Calculated properties

Crystal; Case; Functional; Remark; Result
pre-reactive complex for gas-phase ligand exchange between WOF4 and Zn(C2H5)2 to form WO(C2H5)F3 and Zn(C2H5)F; singlet spin state; ωB97M-V//ωB97X-D3(BJ); not checked against measurements; relative enthalpy ΔH at 298 K (isolated reactants taken as zero) -30.0 kJ mol⁻¹
aqueous cleavage of the Si-N bond of Si(SiH3)(NH2)2-NHSiH3 (a cluster model of silicon-rich nitride) by water; 3 additional explicit water molecules, pure water, associative mechanism; r2SCAN-D4/SMD//B3LYP-D4; "this method missed its lab check; in ωB97M-V/SMD it lies below a neighboring minimum, so is no barrier from that side"; Gibbs free energy of TS3 (H transfer) relative to the separated reactants at 25 °C 11.4 kJ mol⁻¹
Si0.5Ge0.5(100)-(2×1) at 1 ML H coverage (one H on each dimer atom); band of the bend of SiH bonded to three Ge (2 modes per cell) at the reacting site after the step Si-H* + Hf(NMe2)4 → Si-Hf(NMe2)3* + HNMe2, 1.2 nm² supercell; GGA-PBEsol; "not checked against measurements; one random arrangement of the alloy; the product may have lower forms"; out-of-plane IR intensity per cell 0.5 km/mol
amorphous In-Zn oxide (In:Zn = 1:3); "O atom (bonded to 3 Zn; to 4 Zn without the defect; 1.59 Å from the defect) at interstitial H (charge +1; as a hydroxyl; nearest metals Zn at 2.3 Å, In at 2.5 Å, Zn at 2.7 Å, Zn at 2.7 Å and Zn at 2.8 Å)"; r2SCAN meta-GGA; "not checked against measurements; a learned potential made the glass; includes a lasting rearrangement of the glass; without the cell's charged background, about 0.2 eV higher per unit of positive charge; with the core hole its sign may differ"; "initial-state ΔBE(O 1s) vs. the O mean in the defect-free film -0.31 eV; ΔE_B(O 1s, initial state) with respect to the same site in the defect-free cell -0.42 eV"